Calculated properties

glassy InGaZnO4, hydroxyl's O at interstitial H (charge +1) by r2SCAN with a full core hole (remark: such values missed their lab check; a learned potential made the glass; some sites aren't minima in HSE06; some sites include a lasting rearrangement of the glass) => E_centroid (O K-edge XAS, 528–548 eV, 1 eV broadening, calibrated to expt. ZnO peak, avg. of the 4 sites bonded to 1 In + 1 Zn) 539.31 eV, E_centroid (O K-edge XAS, 528–548 eV, 1 eV broadening, calibrated to expt. ZnO peak, avg. of the 11 sites bonded to 1 In + 2 Zn) 539.48 eV, O K-edge XANES onset energy shift with respect to the same atom in the defect-free host, 61-site average 1.87 eV, shift in the O K-edge onset energy relative to the same atom in the defect-free structure, lowest value among 61 sites 1.07 eV, ΔE_onset (O K-edge XAS, same atom with defect minus without, max over 61 sites) 2.80 eV, variability (1 SD) of the O K-edge absorption threshold shift across 61 sites 0.35 eV
amorphous SiO2 surface with an OH density of 4.1 nm⁻², inhibitor layer of ethanol (bound by EtOH + OH* → C2H5O* + H2O), A = 1.45 nm² per cell by r2SCAN+rVV10 (remark: this method missed its lab check on layers' densities and losses; one patch of a glass that a learned potential made; the slab has a lower form; this layer may not form) => number of molecules per unit area at saturation (until sites run out or further molecules gain over 0.5 eV less than the first) 3.4 molecules per nm²
interstitial H near the interface of SiO2 on 4H-SiC(1-100), 5.6 Å into the amorphous SiO2 from interface 2, bonded to 1 O at charge +1, bonded to 1 Si at charge -1 by TASK (remark: one site in one model; the H stays a proton, with its electrons on the stack's own atoms; the same calculation in HSE06 missed its lab check) => Hubbard U of the defect level, U_eff, with q = 0 as the middle charge state -0.86 eV
Si dangling bond (backed by two N and one O) with Sb in place of the Si near the interface of Si4O5N2 on Si(001), z = 1.9 Å into amorphous Si4O5N2, with z = 0 at interface 1 by HSE06 hybrid DFT (remark: one site in one model; shallow levels aren't counted) => charge state of lowest formation energy over the whole Si band gap 0.00 e
gas-phase dissociation ZnMe(CH2tBu) → Zn(CH2tBu) + CH3 by PBE0-D3(BJ)//ωB97X-D3(BJ) (remark: not checked against measurements) => bond strength (BDE, 0 K) 3.00 eV
carborundum (P6_3mc), 4H, (11-20)[0001] shear, all other stress components relaxed by RPBE (remark: past the first instability in r2SCAN) => true shear stress at a shear strain of 35% 39.9 GPa, true shear stress at a shear strain of 38.5% 40.6 GPa, true shear stress at a shear strain of 40.2% 40.7 GPa, true shear stress at a shear strain of 41.1% 40.6 GPa
isolated neutral Li–Y atom pair, lowest-lying state found, rV(r)/(Z_1Z_2) in atomic units by scalar-relativistic r2SCAN (remark: not checked against measurements) => screening function at r = 2.4 Å -0.000486
Al3In surface alloy on Al(111), confined to the top layer by RPBE (remark: the added element's arrangement is assumed) => electron work function 3.89 eV
reaction [Ru(H2O)6]³⁺ + C6H4N3⁻ ⇌ [Ru(C6H5N3)(OH)(H2O)4]²⁺ + H2O in aqueous solution, ligand, in any protonation state: benzotriazole by LC-ωPBE-D3(BJ)/SMD//B3LYP-D4 with no outer waters (remark: the same calculation in ωB97M-V/SMD missed its lab check; the method's mean absolute error on like measurements is 8.8 log units) => log10 K_assoc at T = 25 °C 27.5
monoclinic zirconium oxide (P2_1/c), (Hf_Zr + O_i) complex, charge +2, C1 symmetry, local vibrational mode: the only one by PBEsol at r2SCAN's lattice (remark: its lab check passed, but had no case like this; may lie within the host's longitudinal optical band) => ν_harm 821 cm^-1
scandium at the Σ5 [001](210) symmetrical tilt grain boundary in fcc iridium, substitutional solute on the Ir site, 1.21 atoms nm⁻² by r2SCAN meta-GGA => minimum Sc-Ir internuclear distance 2.86 Å, QTAIM (Bader) atomic charge of the Sc solute 1.68 e, expansion normal to the boundary relative to the clean boundary 0.04 Å
HfO2 on (0001)-oriented GaN, O atom (bonded to 2 Hf at 1.95 to 2.05 Å with an angle of 103°; 1.8 Å into the amorphous HfO2 from the interface at the N face (000-1) of GaN) in a stack by HSE06 ΔSCF (remark: atoms' shifts narrowly missed their lab check; one small model of the interface) => E_B − ⟨E_B⟩ for O 1s (average taken inside the amorphous HfO2) -0.74 eV
β-Si3N4(0001) with 6.0 NH2 and 6.0 NH per nm², band of the symmetric C-H stretch of CH3 bonded to N (one mode per cell) at the reacting site after the step N-H* + SiMe2(NMe2)2 → N-SiMe(NMe2)2* + CH4, 1.5 nm² cell by rev-vdW-DF2 (remark: such values missed their lab check in r2SCAN+rVV10; the product may have lower forms) => ν̃_harm 2852 cm^-1
CH3C(C)C(CH2)O(ads) on Ru(0001) by rev-vdW-DF2 => Bader charge on the adsorbate (net) -1.01 e, ΔΦ_ads at an area of 1.02 nm² per adsorbate -0.45 eV, highest harmonic vibrational frequency of the adsorbate 3078 cm^-1
gas-phase reaction WCl(NMe2)5 → WCl(NMe2)4 + NMe2 by ωB97M-V//PBE0-D3(BJ) (remark: not checked against measurements) => bond strength as the dissociation enthalpy at T = 298 K 168.6 kJ mol⁻¹, Gibbs free energy of reaction at 298 K and 1 bar 102 kJ mol⁻¹, Gibbs free energy of reaction at 500 K and 1 bar 58 kJ mol⁻¹, Gibbs free energy of reaction at 700 K and 1 bar 15 kJ mol⁻¹
single O2 molecule on a free-standing h-BN monolayer with a pore formed by removing one six-membered ring and passivating each of the 6 edge atoms with one H by HSE06-D3(BJ) on r2SCAN+rVV10 geometries (remark: r2SCAN+rVV10 missed its lab check on the few such cases measured; bonds of the sheet break open; the molecule pulls one of the sheet's atoms from its place; one such state, which may not be the lowest) => energy relative to the free gas (dissociated and chemisorbed) -6.76 eV
O vacancy with 2 added H atoms near the amorphous SiO2/amorphous InGaZnO4 interface, z = 5.6 Å into amorphous SiO2, with z = 0 at interface 1 by HSE06 hybrid DFT (remark: one site in one model; a metastable level; the passivant doesn't stay bonded at the defect; this method missed its lab check) => (+3/+2) charge transition level above the VBM of amorphous InGaZnO4 0.99 eV
ScF3(100) at its fivefold site, reaction Sc(acac)2* + F* + Hacac(g) → Sc(acac)3* + HF(g) at a top Sc atom (originally bonded to 5 F), surface area of 1.62 nm² per cell by rev-vdW-DF2//r2SCAN+rVV10 (remark: not checked against measurements; a state may be metastable; crowded by its periodic images; includes a rearrangement of the surface) => ΔE_uptake of the ligand 1.79 eV
gas-phase dissociation Ir(C5Me5)(C2H4)2⁻ → Ir(C5Me5)(C2H4)⁻ + C2H4 by ωB97M-V//ωB97X-D3(BJ) (remark: not checked against measurements; more diffuse functions might bind the anion more; the ion is at best metastable; a dipole-bound anion wouldn't show in this basis) => energy of dissociation at 0 K 0.64 eV
bare NiAl(110), C atom (bonded to O and 2 C, and to Ni of the surface; one of 2 alike) of intact adsorbed hexafluoroacetylacetone (enol), coverage 1.08 per nm² by PBEsol ΔSCF on r2SCAN+rVV10 geometries (remark: its lab check passed, but had no case like this) => C 1s XPS peak position on a Fermi-referenced binding-energy scale calibrated with one measured line 286.00 eV
MgO in the rock-salt structure with Be occupying 2 of the 16 Mg sites in the cell, one quasi-random cell, (111) film at 0% biaxial strain, space group Cm, pseudocubic axes a ≤ b ≤ c by DFT (PBEsol) (remark: not checked against measurements) => unit-cell edge length a 4.185 Å, lattice parameter b 4.185 Å, lattice constant c 4.199 Å, V per formula unit 18.38 Å^3, largest deviation of α, β or γ from 90° 0.6 °
aluminium arsenide (F-43m), [100] tensile deformation with full transverse and shear relaxation by r2SCAN meta-GGA => minimum eigenvalue of the acoustic tensor at 30% tensile strain 2.1 GPa
Ta in place of Ga at the 180° domain wall on (21-30) in wurtzite GaN, an IDB* with a kink every 2½ cells, whose step moves those kinks, charge +2, one defect per 87 Å² of wall by PBEsol on r2SCAN+rVV10 geometries (remark: not checked against measurements) => total barrier to moving the same area of domain wall with no defect present 1.095 eV
glassy Ga2O3, Ga atom (neighbours O at 1.87, 1.91, 1.91 and 2.01 Å; H at 1.72 Å; nearest metal Ga at 2.86 Å; 1.72 Å from the defect) at an O vacancy holding one H (charge -1; as H on metal; the missing O was bonded to 3 Ga; nearest metals Ga at 1.8 Å, Ga at 1.9 Å, Ga at 2.4 Å, Ga at 3.3 Å and Ga at 3.6 Å) by r2SCAN meta-GGA (remark: such values missed their lab check; a learned potential made the glass; metals trap two of the electrons, and in HSE06 such forms are almost never as stable as charge +1) => ⁷¹Ga quadrupolar coupling constant C_Q -15.2 MHz, quadrupole asymmetry parameter η 0.81